First-principles data

We ran r2SCAN+SOC on the (110) surface of half-Heusler HfRhAs (8.5 Å thick layer) and found that its surface energy is 1.84 J/m².
When the (101) surface of RhPdBi4 (P4/mmm) (7.7 Å film) is calculated with HSE12s, the theoretical E$_g$ is 0.00 eV.
When a neutral Zr-on-Ga antisite defect in Zr$_3$GaC$_2$ (P6$_3$/mmc, #194) (36 atoms per supercell) is calculated with DFT-HSE06, the DOS within ~0.4 eV of E$_F$ is 0.215 states/eV per atom.
We ran DFT-PBEsol on Ni-site Fe in Co$_6$PtNi$_2$Al$_3$ (P-1, #2) (site fraction 1/4) and found that its DOS within ~0.4 eV of E$_F$ is 1.112 states/eV per atom, its spin polarization P close to the Fermi level is -46.60 %, its total magnetization of the cell is 17.75 μ_B and its maximum site-projected spin moment is 2.541 μ_B.
When a neutral P-site vacancy (site 1 of 4) in In$_2$GaP$_2$As (Cm, #8) (36 atoms per supercell) is calculated with DFT-PBEsol (remark: doubtful: it relaxed to a cell whose proportions differ from the given one's by over 8%), the total magnetization of the cell is 0.122 μ_B and the maximum site-projected spin moment is 0.018 μ_B.
When Ra$_2$TeF$_2$ (I4/mmm, #139) is calculated with DFT-PBEsol, the elastic constant C$_{33}$ is 59.97 GPa, the elastic constant C$_{44}$ is 18.34 GPa, the Poisson's ratio from the Hill-averaged bulk and shear moduli is 0.290, the polycrystalline longitudinal sound velocity is 3.004 km/s, the transverse sound velocity v$_t$ of the polycrystalline aggregate is 1.632 km/s and the Θ$_D$ (elastic) is 178.5 K.
We ran DFT-PBEsol on Cu substituting for Mg in Ba2Mg3Zn (R-3m) (1 in 12) and found that its DOS within ~0.4 eV of E$_F$ is 0.888 states/eV per atom.
We ran DFT-r2SCAN on the (010) surface of MgLa$_3$Pt$_2$AuIn$_2$ (Amm2, #38) (13.2 Å thick layer) and found that its surface energy is 1.03 J/m².